[LAK on r²SCAN geometries] amorphous InGaZnO4 (cooled at 3 K/ps), Ga atom (bonded to 5 O; 3.80 Å from the defect) at interstitial H (charge -1; as H on metal; nearest metals In at 1.8 Å, Zn at 2.5 Å, Ga at 2.9 Å, In at 3.1 Å and Ga at 3.1 Å) (remark: such values missed their lab check; a learned potential made the glass; usually not the lowest form at this charge; includes a lasting rearrangement of the glass): quadrupole coupling C_Q of ⁷¹Ga = 10.5 MHz
[TASK on r²SCAN geometries] cubic BN (F-43m) with Ge on 6.25% of the N sites (5.3×10²¹ cm⁻³), periodic array of neutral dopants, at the undoped r2SCAN lattice, site symmetry -43m, no spin-orbit coupling (remark: not checked against measurements; another form is close in energy, and other methods may prefer it; its carriers are neither clearly free nor bound; the valence band edge is ill-defined): theoretical mean energy of the lowest minority-spin impurity band in the gap (above the valence band edge) = 1.79 eV, theoretical bottom of the lowest minority-spin impurity band in the gap (above the valence band edge) = 1.59 eV, theoretical top of the lowest minority-spin impurity band in the gap (above the valence band edge) = 2.62 eV, filling of the lowest minority-spin impurity band in the gap = 96 %, share on Ge of the lowest minority-spin impurity band in the gap = 37 %, share on Ge's neighbors of the lowest minority-spin impurity band in the gap = 29 %
[transition-state theory on r²SCAN+rVV10] a single Ni adatom on Ru(0001) under 1.5% of biaxial compression (remark: not checked against measurements): rate per path of hopping in the easiest direction (25 °C) = 4.8e+08 s⁻¹, rate per path of hopping in the easiest direction (100 °C) = 2.8e+09 s⁻¹, rate per path of hopping in the easiest direction (250 °C) = 2.2e+10 s⁻¹, rate per path of hopping in the easiest direction (400 °C) = 6.7e+10 s⁻¹
[r2SCAN] a-InGaZnO (In:Ga:Zn = 2:1:3), Ga atom (bonded to 4 O; to 5 O without the defect; 2.95 Å from the defect) at interstitial H (charge -1; as a hydroxyl; nearest metals Zn at 2.5 Å, Zn at 2.6 Å, In at 2.8 Å, Ga at 3.0 Å and In at 3.2 Å) (remark: not checked against measurements; a learned potential made the glass; it may ionize in a larger cell; metals trap two of the electrons, and in HSE06 such forms are almost never as stable as charge +1; includes a lasting rearrangement of the glass; without the cell's charged background, about 0.2 eV higher per unit of positive charge; with the core hole its sign may differ): initial-state Ga 1s binding-energy shift (relative to its element's mean in the defect-free film) = 0.26 eV, initial-state Ga 1s binding-energy shift (relative to the same atom without the defect) = 0.37 eV
[B3LYP-D4/C-PCM with no outer waters] aqueous [In(C6H4O2)3]³⁻, distorted octahedral, singlet, ligand bound by 6 phenolic O; ligand, in any protonation state: catecholate: highest harmonic wavenumber = 3181 cm-1
[r²SCAN+rVV10] initially bare Si0.5Ge0.5(100), with buckled dimers (p(2×2)), after adsorbing 6.5 O per nm², 1.23 nm² cell (remark: a rebuilt layer, which a real surface needn't reach; one random arrangement of the alloy): mean Bader charge (added O bonded to 2 Si, with at least one of those over 0.6 Å above it) = -1.69 e, mean O-Si bond length (added O bonded to 2 Si, with at least one of those over 0.6 Å above it) = 1.638 Å
[G0W0@ωB97X-D3(BJ)//ωB97X-D3(BJ)] gaseous AsO(OH)2, name: dihydroxooxoarsenic (remark: not checked against measurements): binding energy of occupied level 19 (counted from the highest, with levels of like energy grouped) = 31.8 eV, binding energy of occupied level 20 (counted from the highest, with levels of like energy grouped) = 32.8 eV
[rev-vdW-DF2] HCHO(ads) → HCO(ads) + H(ads) on Rh(111) with 1.3 nm⁻² of preadsorbed hexafluoroacetylacetonate, 1.57 nm² cell, hfac: hexafluoroacetylacetonate: C-H distance in the transition state (breaking bond) = 1.43 Å, magnitude of the transition state's imaginary frequency (rigid slab) = 505 cm-1, net Bader charge on the adsorbate in the transition state = -0.32 e, zero-point correction to the forward barrier = -0.15 eV
[r²SCAN+rVV10] β-ZrF4(100) with one added ZrF4 unit, ligand transfer F* + SnCl4 → Cl* + SnFCl3, which hands Cl to the added Zr atom (originally bonded to 6 F), 1.54 nm² cell (remark: the saddle may be that of another motion): Cl-Zr distance at the transition state (a bond that the reaction forms) = 2.36 Å, Sn-F distance at the transition state (a bond that the reaction forms) = 2.05 Å, Sn-Cl distance at the transition state (a bond that the reaction breaks) = 4.06 Å, F-Zr distance at the transition state (a bond that the reaction breaks) = 2.16 Å, lower bound on the transition state's imaginary frequency = 29 cm-1
[HSE06] alpha-Al2O3, Ag atom occupying an Al lattice site, total magnetization (μB): 1 for q = +1, 2 for q = 0: transition level above valence band (+1/0) = 1.39 eV, transition level below conduction band (+1/0) = 6.72 eV
[HSE06 on r²SCAN+rVV10 geometries] polar orthorhombic (Pca21) HfO2 with Gd on 6.25% of the cation sites and compensating vacancies on 1.56% of the O sites, (111) film at -1% biaxial strain, one quasi-random Hf30Gd2O63 cell, uniform polarization reversal with oxygen crossing the cation planes, through Pbcm (remark: not checked against measurements): switching barrier = 179.7 meV per formula unit
[r2SCAN] amorphous InGaO_x (In/Ga = 1/5), Ga atom (bonded to 5 O; 3.38 Å from the defect) at interstitial H (charge -1; as a hydroxyl; nearest metals Ga at 2.4 Å, Ga at 2.5 Å, In at 2.6 Å, Ga at 3.0 Å and Ga at 3.1 Å) (remark: not checked against measurements; a learned potential made the glass; metals trap two of the electrons, and in HSE06 such forms are almost never as stable as charge +1; without the cell's charged background, about 0.2 eV higher per unit of positive charge; with the core hole its sign may differ): initial-state Ga 1s binding-energy shift (relative to its element's mean in the defect-free film) = -0.22 eV, initial-state Ga 1s binding-energy shift (relative to the same atom without the defect) = 0.02 eV
[r2SCAN] hafnium nitride HfN (No. 225), He trapped at a vacancy of N, He with 3 Hf and 3 N neighbors (remark: not checked against measurements): binding energy of interstitial He to the vacancy (positive if they attract, without zero-point energy) = 0.73 eV, binding energy of interstitial He to the vacancy (positive if they attract, with zero-point energy) = 0.76 eV
[DD-PBE0 on HSE06 geometries] hexagonal La2O3 (No. 164), Al–F defect pair (Al(La)–F(O)), charge 0, spin 1/2, on the O site with 6 La at a mean 2.73 Å, about C1 symmetry, nucleus: La with 7 O at 2.33 to 2.87 Å, 3.7 Å from the atom with the most spin (remark: the cell is far too small for this state; the isotropic part lacks core polarization): isotropic ¹³⁹La hyperfine coupling a = 35.8 MHz, axial ¹³⁹La hyperfine coupling b (A∥ = a + 2b) = 5.37 MHz
[RPBE on r²SCAN geometries] Ga substituting for Ta in amorphous TaC, average over sites (remark: not checked against measurements; a learned potential made the glass; some hops end in hardly any well; some hops differ from the host atom's; other atoms move most in some hops; some hops don't start from their lowest state; only 2 sites gave a value; sites were chosen for an easy hop of the host's atom): activation energy of the vacancy hop relative to Ta's own (barrier difference less binding) = -1.71 eV
[r²SCAN+rVV10] a single Os adatom on Cu(100): distance to the nearest Cu atom (at its lowest site) = 2.41 Å, height above the clean surface's outermost atom (at its lowest site) = 1.57 Å, Bader charge (at its lowest site) = -0.23 e, magnitude of its Hirshfeld spin moment (at its lowest site) = 2.34 μB
[HSE06 ΔSCF on r²SCAN+rVV10 geometries] bare (0001)-oriented β-Si3N4 surface, C atom (bonded to 3 H and C; C-C 1.52 Å) of intact adsorbed Ru(EtCp)2, coverage = 0.67/nm2 (remark: its lab check passed, but had no case like this; the surface is metastable, as it has a lower form; partly dissociated, with a bond stretched by over 18%): core-level C 1s binding energy (from the vacuum level of the adsorbate-free surface, calibrated to one measured line) = 291.57 eV
[ωB97M-V/C-PCM//B3LYP-D4] aqueous-phase reaction Si(OH)3-Si(OH)3 + HF2⁻ (Si–Si cleavage, Si cluster model), associative pathway, 3 additional explicit waters, etchant concentration 1 mol/L (remark: this method missed its lab check; the change with temperature is unreliable): log10 of the Eyring rate per bond in s⁻¹ (80 °C, 1 mol/L of etchant) = 1.7
[r²SCAN-D4/SMD//B3LYP-D4] aqueous InCl2(H2O)-OIn(OH)2(H2O) + HF reaction (In–O cleavage, In2O3 cluster model), 3 additional explicit water molecules, 1 M etchant, pathway in which the metal first binds the incoming group (remark: this method missed its lab check; includes the metal's uptake of water; the metal may hold too few waters; forms with a further bridge, which can be much lower, were left out): Gibbs energy of the reactant complex relative to the separated reactants (25 °C) = -65.9 kJ/mol, Gibbs energy of the first transition state relative to the separated reactants (In-F forms, 25 °C) = -47.2 kJ/mol, Gibbs energy of the intermediate relative to the separated reactants (with the bond whole and a new group other than water on the metal, 25 °C) = -83.9 kJ/mol, Gibbs energy of the second transition state relative to the separated reactants (In-O breaks, 25 °C) = -52.1 kJ/mol, Gibbs energy of the product complex relative to the separated reactants (25 °C) = -61.1 kJ/mol
[r2SCAN] Ge (Fd-3m), ordered alloy with As on 1 of 16 Ge sites, neutral Ge15As cell of symmetry F-43m, in tension along [111], other stresses relaxed: transverse strain (perpendicular to the load and to [1-10], at 15% tensile strain) = -1.8 %, transverse strain (perpendicular to the load and to [1-10], at 17.5% tensile strain) = -2.0 %, transverse strain (perpendicular to the load and to [1-10], at 20% tensile strain) = -2.2 %, transverse strain (perpendicular to the load and to [1-10], at 22.5% tensile strain) = -2.0 %
[HSE06] N on Si's site with added H near the interface of nitrided SiO2 on Si(001), 7.6 Å into the Si from interface 1 (remark: one site in one model; this method missed its lab check): isotropic Si-29 hyperfine coupling of the atom with the most spin (charge state +1) = -93.7 MHz
[RPBE on r²SCAN geometries] tantalum carbide TaC (No. 225), Be(i) migration (remark: not checked against measurements): migration barrier (in all three dimensions) = 2.18 eV, solution energy at the highest saddle (against bulk Be) = 5.67 eV
[DD-RSH-CAM] zinc-blende BP, Sc atom occupying a B lattice site (remark: a charge may not be stable): highest stable charge = 2 e
[r²SCAN on r²SCAN+rVV10 geometries] hydroxylated monoclinic HfO2(-111), with 2.3 terminal OH and 2.3 bridging OH per nm², intact adsorbed CH2F2, coverage 0.76 per nm²: shift of the vacuum level by the adsorbate (relative to the adsorbate-free surface) = -0.20 eV
[r²SCAN with a full core hole] glassy Ga2O3, O atom (neighbours Ga at 1.81 Å (which has 4 O), Ga at 1.85 Å (5 O), Ga at 1.96 Å (3 O); 2.5 Å from the defect) at an O vacancy (charge 0; the missing O was bonded to 2 Ga; nearest metals Ga at 1.4 Å, Ga at 1.6 Å, Ga at 2.7 Å, Ga at 3.6 Å and Ga at 3.6 Å), 1 eV smearing, energy calibration from the experimental ZnO peak position (remark: not checked against measurements; a learned potential made the glass): peak cross-section of the O K-edge absorption (1st of 3 peaks) = 1.39 Mb, peak cross-section of the O K-edge absorption (2nd of 3 peaks) = 0.99 Mb, peak cross-section of the O K-edge absorption (3rd of 3 peaks) = 0.58 Mb
[transition-state theory with Eckart tunneling on PW6B95-D3(BJ)//ωB97X-D3(BJ)] gas-phase protolysis of SiH2(N(CH3)2)(OCH3) with CH3OH to SiH(N(CH3)2)(OCH3)2 + H2 (remark: the same calculation in ωB97M-V missed its lab check on rates): log10 of the rate constant in cm³ molecule⁻¹ s⁻¹ (100 °C, high-pressure limit) = -29.1, log10 of the rate constant in cm³ molecule⁻¹ s⁻¹ (200 °C, high-pressure limit) = -26.2, log10 of the rate constant in cm³ molecule⁻¹ s⁻¹ (300 °C, high-pressure limit) = -24.2, log10 of the rate constant in cm³ molecule⁻¹ s⁻¹ (400 °C, high-pressure limit) = -22.8
[HISS] cubic BN, native B interstitial, N↑ − N↓ equivalent to 0 μB at q = +1 and 1 μB at q = 0, higher-lying local minimum at q = 0 (remark: this method missed its lab check): transition level above valence band (+1/0) = 5.06 eV, transition level below conduction band (+1/0) = 1.59 eV
[r2SCAN] titanium silicide TiSi (No. 62), cleavage on the (011) plane, FeB structure type (axes b < c < a), 0.62 Å gap between the cut planes, Si termination on both surfaces (remark: r2SCAN probably overstates the clean faces' magnetism): traction (at a rigid opening of 1.05 Å) = 26.8 GPa, traction (at a rigid opening of 1.4 Å) = 17.1 GPa, traction (at a rigid opening of 1.9 Å) = 6.11 GPa, traction (at a rigid opening of 2.6 Å) = 2.05 GPa, traction (at a rigid opening of 3.6 Å) = 0.71 GPa
[TASK] N replacing O near the interface between an Al2O3 overlayer and Al0.25Ga0.75N(0001), Al2O3/Al0.25Ga0.75N interface #1 (Ga-polar, (0001)), 2.8 Å on the amorphous Al2O3 side, bonded to 4 Al (remark: one site in one model; the glass itself may hold the carrier; includes a wider rearrangement of the stack; its depth differs with its charge; the same calculation in HSE06 missed its lab check): transition level above valence band of Al0.25Ga0.75N (+2/+1) = 0.38 eV, transition level above valence band of Al0.25Ga0.75N (+1/-1) = 0.73 eV
[r2SCAN] rhombohedral perovskite AlLaO3, Mg–N defect pair (Mg(Al)–N(O)), charge +2, C1 symmetry, further mode above the host's phonon bands: the highest of 3, largest on an O with 2 Al and 2 La as neighbours: harmonic wavenumber = 853 cm-1
[PBE0-D3(BJ)/SMD//B3LYP-D4] the aqueous cleavage of the Si-Ge bond of SiH(OH)2-GeH3 (a cluster model of SiGe) by HF2⁻ with NH4⁺, 3 further explicit waters, etchant at 1 mol/L, its parts already together, associative path (remark: this method missed its lab check; the change with temperature is unreliable; ωB97M-V's barriers for Ge and SiGe are far above those from measured etch rates): log10 of the Eyring rate per bond in s⁻¹ (80 °C, 1 mol/L of preassociated etchant) = 3.5
[ωB97X-D3(BJ)] gas-phase protolysis ScCp2Cl + CH3CH2OH → Sc(CH3CH2O)Cp2 + HCl: reaction entropy at 298 K and 1 bar = -32.7 J/(mol K), zero-point contribution to the reaction enthalpy = -12.8 kJ/mol